DFT results

At the rev-vdW-DF2 level, CH substituting for S in freestanding monolayer 2H-MoS$_{2}$ (remark: a carrier spreads over the cell; a lower bound, as the guest's own compounds aren't counted; not checked against measurements) shows a zero-charge formation energy under molybdenum-rich conditions, with carbon from graphite and hydrogen from H$_{2}$ gas of 1.38 eV and a zero-charge formation energy under sulfur-rich conditions, with carbon from graphite and hydrogen from H$_{2}$ gas of 2.71 eV.